Calculated properties

At the DFT (LDA) level, B2 CoAl (Pm-3m) (+2% uniaxial strain along [001], other dimensions held) shows a density of states within about 0.2 eV of the Fermi level of 0.437 states/eV per atom.
According to PET-OMAD-S (machine-learned potential), Cd3SnSe4 (P4/mmm) has a shear modulus (Hill average) of 27.42 GPa, a Young's modulus (Hill average) of 71.95 GPa, an elastic constant C11 of 96.62 GPa, an elastic constant C12 of 56.75 GPa, an elastic constant C13 of 35.83 GPa and an elastic constant C33 of 123.5 GPa.